r2SCAN+rVV10 run on RuAl(110)/FE-Hf0.5Zr0.5O2(001) (Pca2_1)/RuAl(110) junction at zero bias (short circuit), 8 cation planes thick, ordered alloy, CsCl-type RuAl strained to fit the film, abrupt single-domain model, polarization counted from cubic fluorite, with 1 O added for each outermost cation at its top interface, polarized toward the top interface, at the interface that the polarization points away from (remark: not checked against measurements) finished: N_contacts/A for Zr(film)–Al(electrode) = 2.5 per nm², smallest interatomic separation between film-side Zr and electrode-side Al = 2.95 Å, average contact length d_avg from zirconium in the film to aluminum in the electrode = 2.97 Å, N_contacts/A for Hf(film)–Al(electrode) = 5.0 per nm², smallest interatomic separation between film-side Hf and electrode-side Al = 3.09 Å, average contact length d_avg from hafnium in the film to aluminum in the electrode = 3.24 Å